Simulation summary

amorphous Ge0.6Ba0.4O1.6 on 4H-SiC
functional: r2SCAN with hybrid band edges
remark: a learned potential made the glass; this method failed a lab check: barrier for electrons
conduction band offset (Ge0.6Ba0.4O1.6 relative to 4H-SiC): 0.338 eV